Relaxed structures from a DFT study of these cases:
- bulk wurtzite Al0.75Y0.25N; ordered alloy with zigzag chains of the rarer cation, stress-free
- bulk hcp Hf; stress-free
- a shorted capacitor of wurtzite Al0.75Y0.25N (0001) between Hf(0001) electrodes; 8 cation planes thick, ordered alloy with zigzag chains of the rarer cation, hcp Hf strained to fit the film, single domain

They can include metastable forms, forms that only their symmetry keeps from distorting, and reference structures, such as a clean host or a free molecule. Many lattices were held, and may come from another functional. Learned potentials proposed many of the starting structures, and made any amorphous part.

A periodic stack of film and electrode (24 Al, 16 Hf, 32 N and 8 Y atoms), relaxed in r2SCAN+rVV10 with its third lattice vector free:
80
Lattice="6.4984 0 0 -3.4412 5.7344 0 2.0525 -0.7353 30.3001" pbc="T T T"
Y 2.91 5.653 0.088
N 1.597 3.161 1.721
N 0.113 5.645 1.722
N 4.809 2.878 1.798
N 6.496 -0.009 2.371
Al -0.031 3.873 2.393
Al 4.894 0.993 2.516
Al 3.184 3.84 2.512
Y 1.875 1.115 2.553
N 4.587 1.076 4.34
N 3.113 3.527 4.337
N -0.126 3.816 4.358
N 1.685 1.002 4.859
Y 6.327 -0.113 5.033
Al 4.737 2.835 5.003
Al 3.25 -0.032 5.089
Al 1.507 2.869 5.087
N 3.512 -0.129 6.916
N 4.804 2.873 6.945
N 1.547 3.145 6.915
N 6.434 -0.049 7.366
Al 4.869 0.973 7.637
Y 1.786 1.062 7.607
Al 3.157 3.823 7.637
Al -0.066 3.85 7.581
N 4.612 1.074 9.475
N 3.127 3.546 9.474
N -0.124 3.813 9.521
N 1.683 0.997 9.916
Al 4.745 2.837 10.131
Y 6.337 -0.109 10.176
Al 3.245 -0.018 10.201
Al 1.522 2.853 10.202
N 3.483 -0.115 12.042
N 1.547 3.109 12.042
N 4.807 2.875 12.077
N 6.428 -0.054 12.48
Al -0.061 3.852 12.682
Y 1.765 1.047 12.814
Al 4.864 0.973 12.752
Al 3.155 3.817 12.754
N 4.589 1.079 14.579
N 3.115 3.527 14.581
N -0.097 3.832 14.634
N 1.592 0.943 15.196
Al 4.767 2.853 15.24
Al 3.239 -0.011 15.329
Al 1.519 2.847 15.332
Y 6.181 -0.199 15.457
N 3.684 0 17.147
N 4.973 2.986 17.142
N 1.735 3.232 17.151
Y 1.773 1.05 17.759
Al 0.102 3.954 17.863
Al 4.944 1.18 18.02
Al 3.366 3.791 18.025
N 1.698 1.007 20.202
Hf 6.462 -0.019 20.315
Hf 3.436 -0.031 20.399
Hf 1.586 3.028 20.391
Hf 4.885 2.915 20.479
Hf 1.709 1.026 22.765
Hf 4.965 1.011 22.861
Hf 0.006 3.906 22.853
Hf 3.222 3.902 22.854
Hf 3.267 0.036 25.31
Hf 1.577 2.859 25.314
Hf 6.597 0.057 25.397
Hf 4.861 2.924 25.433
N 6.505 1.939 26.634
N 4.803 4.831 26.642
Hf 1.719 1.055 27.839
Hf 0.019 3.862 27.833
Hf 3.289 3.922 27.945
Hf 4.997 1.042 27.975
N 6.658 0.283 29.321
N 5.129 2.864 29.327
Al 3.433 2.116 30.14
Al 6.799 2.115 30.149
Al 1.757 4.882 30.15
